Calculated properties

Formula  Space group  System  Functional  Remark  Result  experiment
MnBi2Se4  P-1  Sb substituting for Bi (7-fold site), 1 in 8  r2SCAN meta-GGA  not the ground state  lattice parameter a 4.069 Å; b 6.969 Å; c 14.23 Å; average distance from the dopant site to its 7 nearest neighbors 3.140 Å; relative change in mean atomic volume 0.130 %  -
Hf3Zr2S5Te5  #156  Sc substitutional on Zr (site 1 of 2), 16.7% Sc doping  r2SCAN+D3(BJ)  -  lattice parameter a 3.787 Å; c 31.85 Å; average distance from the dopant site to its 3 nearest neighbors 2.552 Å; relative change in mean atomic volume -0.124 %  -
RuNbO4  Cmmm  -  DFT (PBEsol)  -  lattice parameter a 6.485 Å; b 6.587 Å; c 3.085 Å; density ρ 6.501 g cm⁻³; mean nearest-neighbour distance 1.994 Å; shortest interatomic distance 1.988 Å  -
germanium  -  -  DFT (PBE)  -  lattice parameter a 5.768 Å; density ρ 5.028 g cm⁻³; mean nearest-neighbour distance 2.498 Å; mean Ge–neighbor distance (4 nearest neighbors) 2.498 Å  a = 5.658 Å (cubic), density 5.323 g/cm³ (cubic, 298 K)